Computed values

At the r2SCAN level, Sm$_{2}$Ir$_{3}$Ge$_{5}$ (Ibam, No. 72) shows a per-atom electron population of the occupied Ge(4p) states of 2.7 and a barycentre of the filled part of the Ge 4p band referenced to the Fermi energy of -3.95 eV.

According to r2SCAN, Y$_{3}$Pt$_{2}$CuIn$_{3}$ (P$\bar{6}$2m, No. 189) has a per-atom electron population of the occupied Y(4d) states of 2.1, a barycentre of the filled part of the Y 4d band referenced to the Fermi energy of -2.52 eV, a per-atom electron population of the occupied Pt(5d) states of 9.0, a barycentre of the filled part of the Pt 5d band referenced to the Fermi energy of -3.36 eV, a per-atom electron population of the occupied Cu(3d) states of 9.7 and a barycentre of the filled part of the Cu 3d band referenced to the Fermi energy of -3.35 eV.

At the r2SCAN level, Au$_{3}$GeSb (C2/m, No. 12) shows a per-atom electron population of the occupied Au(5d) states of 9.7, a barycentre of the filled part of the Au 5d band referenced to the Fermi energy of -4.65 eV, a per-atom electron population of the occupied Ge(4s) states of 1.7, a barycentre of the filled part of the Ge 4s band referenced to the Fermi energy of -8.24 eV, a per-atom electron population of the occupied Ge(4p) states of 2.7 and a barycentre of the filled part of the Ge 4p band referenced to the Fermi energy of -3.62 eV.

At the r2SCAN level, La$_{2}$PdIn$_{8}$ (P4/mmm, No. 123) shows a per-atom electron population of the occupied In(5s) states of 1.1, a barycentre of the filled part of the In 5s band referenced to the Fermi energy of -5.39 eV, a per-atom electron population of the occupied In(5p) states of 1.8 and a barycentre of the filled part of the In 5p band referenced to the Fermi energy of -2.82 eV.

At the r2SCAN level, LaIr$_{2}$SnP (P4/nmm, No. 129) shows a per-atom electron population of the occupied La(5d) states of 2.2, a barycentre of the filled part of the La 5d band referenced to the Fermi energy of -3.08 eV, a per-atom electron population of the occupied La(4f) states of 0.2, a barycentre of the filled part of the La 4f band referenced to the Fermi energy of -2.13 eV, a per-atom electron population of the occupied Ir(5d) states of 8.0 and a barycentre of the filled part of the Ir 5d band referenced to the Fermi energy of -3.18 eV.

According to r2SCAN, YGa4Al (Pmma) has a per-atom electron population of the occupied Y(4d) states of 2.4, a barycentre of the filled part of the Y 4d band referenced to the Fermi energy of -2.61 eV, a per-atom electron population of the occupied Ga(4s) states of 1.1, a barycentre of the filled part of the Ga 4s band referenced to the Fermi energy of -5.90 eV, a per-atom electron population of the occupied Ga(4p) states of 1.9 and a barycentre of the filled part of the Ga 4p band referenced to the Fermi energy of -3.56 eV.

At the r2SCAN level, NaCu$_{3}$MnS$_{4}$ (P$\bar{4}$3m, No. 215) shows a per-atom electron population of the occupied Cu(3d) states of 9.7, a barycentre of the filled part of the Cu 3d band referenced to the Fermi energy of -2.40 eV, a per-atom electron population of the occupied Mn(3d) states of 5.5, a barycentre of the filled part of the Mn 3d band referenced to the Fermi energy of -3.20 eV, a per-atom electron population of the occupied S(3p) states of 4.9 and a barycentre of the filled part of the S 3p band referenced to the Fermi energy of -3.97 eV.

At the r2SCAN level, Sc$_{6}$CoTe$_{2}$ (P$\bar{6}$2m, No. 189) shows a per-atom electron population of the occupied Te(5p) states of 4.6 and a barycentre of the filled part of the Te 5p band referenced to the Fermi energy of -4.68 eV.

At the r2SCAN level, ZrTi$_{2}$AuC (P4/mmm, No. 123) shows a per-atom electron population of the occupied C(2p) states of 3.4 and a barycentre of the filled part of the C 2p band referenced to the Fermi energy of -3.54 eV.

At the r²SCAN+U level, BiScCr$_{2}$O$_{6}$ (R3, No. 146) shows a per-atom electron population of the occupied Cr(3d) states of 4.1, a centre of gravity of the occupied Cr 3d states with respect to the top of the valence band of -2.53 eV, a per-atom electron population of the occupied O(2p) states of 5.0 and a centre of gravity of the occupied O 2p states with respect to the top of the valence band of -3.58 eV.

According to r2SCAN, ordered Mg$_{4}$In$_{2.5}$Ga$_{0.5}$ (I$\bar{4}$, No. 82) has a per-atom electron population of the occupied Ga(4p) states of 3.0 and a barycentre of the filled part of the Ga 4p band referenced to the Fermi energy of -1.99 eV.

At the r2SCAN level, Sc$_{8}$Sn$_{2}$Te (C2/m, No. 12) shows a per-atom electron population of the occupied Te(5s) states of 1.7, a barycentre of the filled part of the Te 5s band referenced to the Fermi energy of -12.93 eV, a per-atom electron population of the occupied Te(5p) states of 4.6 and a barycentre of the filled part of the Te 5p band referenced to the Fermi energy of -4.71 eV.

At the r²SCAN+rVV10 level, ordered CaAs$_{0.5}$P$_{0.5}$ (P$\bar{6}$m2, No. 187) shows a per-atom electron population of the occupied As(4s) states of 1.8, a centre of gravity of the occupied As 4s states with respect to the top of the valence band of -10.39 eV, a per-atom electron population of the occupied As(4p) states of 4.5, a centre of gravity of the occupied As 4p states with respect to the top of the valence band of -2.23 eV, a per-atom electron population of the occupied P(3p) states of 4.5 and a centre of gravity of the occupied P 3p states with respect to the top of the valence band of -2.51 eV.

At the r2SCAN level, Ag$_{2}$PtF$_{8}$ (C2/m, No. 12) shows a per-atom electron population of the occupied Ag(4d) states of 9.3, a centre of gravity of the occupied Ag 4d states with respect to the top of the valence band of -2.40 eV, a per-atom electron population of the occupied Pt(5d) states of 7.3, a centre of gravity of the occupied Pt 5d states with respect to the top of the valence band of -3.48 eV, a per-atom electron population of the occupied F(2p) states of 5.6 and a centre of gravity of the occupied F 2p states with respect to the top of the valence band of -3.61 eV.

At the r2SCAN level, Rb$_{2}$NaZn$_{2}$F$_{7}$ (I4/mmm, No. 139) shows a per-atom electron population of the occupied Rb(4p) states of 6.0, a centre of gravity of the occupied Rb 4p states with respect to the top of the valence band of -8.42 eV, a per-atom electron population of the occupied Zn(3d) states of 10, a centre of gravity of the occupied Zn 3d states with respect to the top of the valence band of -3.19 eV, a per-atom electron population of the occupied F(2p) states of 5.8 and a centre of gravity of the occupied F 2p states with respect to the top of the valence band of -2.57 eV.

At the r2SCAN level, Hf$_{3}$Cu$_{2}$Ge$_{3}$ (Cmcm, No. 63) shows a per-atom electron population of the occupied Hf(5d) states of 3.2, a barycentre of the filled part of the Hf 5d band referenced to the Fermi energy of -2.45 eV, a per-atom electron population of the occupied Cu(3d) states of 9.6, a barycentre of the filled part of the Cu 3d band referenced to the Fermi energy of -4.03 eV, a per-atom electron population of the occupied Ge(4s) states of 1.3 and a barycentre of the filled part of the Ge 4s band referenced to the Fermi energy of -9.62 eV.

According to r2SCAN, Zr$_{8}$C$_{3}$N$_{3}$S$_{2}$ (P$\bar{3}$m1, No. 164) has a per-atom electron population of the occupied S(3p) states of 4.6 and a barycentre of the filled part of the S 3p band referenced to the Fermi energy of -5.40 eV.

According to r2SCAN, PdPtZn (Cmmm) has a per-atom electron population of the occupied Pd(4d) states of 9.4, a barycentre of the filled part of the Pd 4d band referenced to the Fermi energy of -2.78 eV, a per-atom electron population of the occupied Pt(5d) states of 9.2, a barycentre of the filled part of the Pt 5d band referenced to the Fermi energy of -2.90 eV, a per-atom electron population of the occupied Zn(3d) states of 10 and a barycentre of the filled part of the Zn 3d band referenced to the Fermi energy of -7.20 eV.

At the r2SCAN level, LiCaGaP$_{2}$ (C2/m, No. 12) shows a per-atom electron population of the occupied Ga(4s) states of 1.0, a centre of gravity of the occupied Ga 4s states with respect to the top of the valence band of -7.47 eV, a per-atom electron population of the occupied Ga(4p) states of 2.0, a per-atom electron population of the occupied P(3p) states of 4.4 and a centre of gravity of the occupied P 3p states with respect to the top of the valence band of -2.24 eV.

According to r2SCAN, Ba$_{3}$SmRu$_{2}$O$_{9}$ (P6$_{3}$/mmc, No. 194) has a per-atom electron population of the occupied Ba(5p) states of 5.9, a centre of gravity of the occupied Ba 5p states with respect to the top of the valence band of -12.20 eV, a per-atom electron population of the occupied Sm(5d) states of 1.4, a centre of gravity of the occupied Sm 5d states with respect to the top of the valence band of -3.76 eV, a per-atom electron population of the occupied Ru(4d) states of 5.7 and a centre of gravity of the occupied Ru 4d states with respect to the top of the valence band of -4.32 eV.

At the r²SCAN+rVV10 level, C18H14BrNO (P21) shows a per-atom electron population of the occupied C(2p) states of 2.8, a centre of gravity of the occupied C 2p states with respect to the top of the valence band of -5.30 eV, a per-atom electron population of the occupied H(1s) states of 0.7, a centre of gravity of the occupied H 1s states with respect to the top of the valence band of -6.21 eV, a per-atom electron population of the occupied O(2p) states of 4.6 and a centre of gravity of the occupied O 2p states with respect to the top of the valence band of -5.13 eV.

According to r2SCAN, NiPt$_{6}$Sn (P4/mmm, No. 123) has a per-atom electron population of the occupied Sn(5p) states of 2.5 and a barycentre of the filled part of the Sn 5p band referenced to the Fermi energy of -5.26 eV.

According to r2SCAN, Ba$_{6}$Ti$_{2}$Nb$_{10}$Si$_{8}$O$_{51}$ (P1, No. 1) has a per-atom electron population of the occupied Ba(5p) states of 5.9, a centre of gravity of the occupied Ba 5p states with respect to the top of the valence band of -10.26 eV, a per-atom electron population of the occupied Ti(3d) states of 2.0, a centre of gravity of the occupied Ti 3d states with respect to the top of the valence band of -2.95 eV, a per-atom electron population of the occupied Nb(4d) states of 2.5 and a centre of gravity of the occupied Nb 4d states with respect to the top of the valence band of -3.50 eV.

According to r²SCAN+rVV10, C$_{5}$H$_{8}$NO$_{4}$Tl (P2$_{1}$, No. 4) has a per-atom electron population of the occupied Tl(6s) states of 1.9, a centre of gravity of the occupied Tl 6s states with respect to the top of the valence band of -2.63 eV, a per-atom electron population of the occupied Tl(6p) states of 0.6, a centre of gravity of the occupied Tl 6p states with respect to the top of the valence band of -2.86 eV, a per-atom electron population of the occupied C(2p) states of 2.5 and a centre of gravity of the occupied C 2p states with respect to the top of the valence band of -5.64 eV.